Computed values

[a mean-field microkinetic model on r2SCAN+rVV10//rev-vdW-DF2 (worse than guessing on published processes)] thermal ALD of ZrAl3 on Al-terminated D023-ZrAl3(110) from ZrF4, then AlH3(N(CH3)3), doses: 10 Pa for 2 s then 100 Pa for 10 s, with 5 s purges (remark: this model missed its lab check; some by-products' volatility is assumed; the cycles deposit an excess of the co-reactant's metal, off the film's composition; the co-reactant alone keeps depositing its own metal): net areal density of Al atoms added per cycle at 400 °C = 1.1e+07 atoms/nm², net areal density of Zr atoms added per cycle at 400 °C = 2.8 atoms/nm²
[a mean-field microkinetic model on RPBE//rev-vdW-DF2 (worse than guessing on published processes)] thermal ALD of IrAl on Al/Ir-terminated IrAl(110) from IrCp(CO)2, then Al(C2H5)3, doses: 10 Pa for 2 s then 100 Pa for 10 s, with 5 s purges (remark: this model missed its lab check; the model has no sink for the precursor's carbon, so any that stays limits growth; no growth of IrAl; that may be false, as this functional puts deposition too far uphill): net areal density of Al atoms added per cycle at 100 °C = 0.00 atoms/nm², net areal density of Ir atoms added per cycle at 100 °C = 0.00 atoms/nm²
[a mean-field microkinetic model on r2SCAN+rVV10//rev-vdW-DF2 (worse than guessing on published processes)] Ti(CH3)Cl3/purge/Al(C2H5)3/purge thermal ALD cycle for TiAl on γ-TiAl(110) (Al-terminated), doses: 10 Pa for 2 s then 100 Pa for 10 s, with 5 s purges (remark: this model missed its lab check; growth from the precursor alone may be false; the model has no sink for the precursor's carbon, so any that stays limits growth; saturation is unsure, as dense layers rebuild the surface; the slab's lower magnetic state isn't used; no growth of TiAl, with solid TiC favoured; that may be false, as this functional puts deposition too far uphill; the precursor alone deposits more if its residues can form a compound; the outcome rests on a by-product's vapour pressure, which is very unsure): net areal density of Al atoms added per cycle at 200 °C = 0.014 atoms/nm², net areal density of Ti atoms added per cycle at 200 °C = 0.043 atoms/nm²
[a mean-field microkinetic model on optB88-vdW//rev-vdW-DF2 (worse than guessing on published processes)] thermal ALD of CuAl2 on Al/Cu-terminated θ-CuAl2(101) from [Cu(Me-amd)]2, then Al(CH3)3, then H2, doses: 10 Pa for 2 s then 100 Pa for 10 s then 100 Pa for 10 s, with 5 s purges, Me-amd: N,N'-dimethylacetamidinate (remark: this model missed its lab check; growth from the precursor alone may be false; the precursor already loosens a ligand as it lands; the model has no sink for the precursor's carbon, so any that stays limits growth; saturation is unsure, as dense layers rebuild the surface; unlimited, CVD-like growth from an endless supply of gas, off the film's composition, with solid C favoured; the amount may depend on the film's assumed reach): net areal density of Al atoms added per cycle at 400 °C = 61 atoms/nm², net areal density of Cu atoms added per cycle at 400 °C = 140 atoms/nm²
[a mean-field microkinetic model on RPBE//rev-vdW-DF2 (worse than guessing on published processes)] thermal ALD of NiAl on Al-terminated NiAl(100) from Ni(dmap)2, then AlH3(N(CH3)3), doses: 10 Pa for 2 s then 100 Pa for 10 s, with 5 s purges, dmap: 1-dimethylamino-2-propoxide (remark: this model missed its lab check; growth from the precursor alone may be false; the precursor already loosens a ligand as it lands; the model has no sink for the precursor's carbon, so any that stays limits growth; saturation is unsure, as dense layers rebuild the surface; unlimited, CVD-like growth from an endless supply of gas, off the film's composition; the co-reactant alone keeps depositing its own metal; the precursor alone deposits more if its residues can form a compound): net areal density of Al atoms added per cycle at 400 °C = 3.7e+06 atoms/nm², net areal density of Ni atoms added per cycle at 400 °C = 2500 atoms/nm²
[a mean-field microkinetic model on rev-vdW-DF2 (worse than guessing on published processes)] thermal ALD of Ni2Al3 on Al-terminated Ni2Al3(10-11) from Ni(dmap)2, then Al(CH3)3, then H2, doses: 10 Pa for 2 s then 100 Pa for 10 s then 100 Pa for 10 s, with 5 s purges, dmap: 1-dimethylamino-2-propoxide (remark: this model missed its lab check; growth from the precursor alone may be false; the precursor already loosens a ligand as it lands; the model has no sink for the precursor's carbon, so any that stays limits growth; saturation is unsure, as dense layers rebuild the surface; growth, with solid C favoured; the amount may depend on the film's assumed reach; the co-reactant alone keeps depositing its own metal; not yet steady): net areal density of Al atoms added per cycle at 400 °C = 6.9 atoms/nm², net areal density of Ni atoms added per cycle at 400 °C = 3.3 atoms/nm²